r²SCAN+rVV10 predicts that NbPt2Se3 in P21/m has a colour CIELAB (L*) of 71, a colour CIELAB (a*) of -4, a colour CIELAB (b*) of 0.00 and a colour CIELAB (C*) of 4.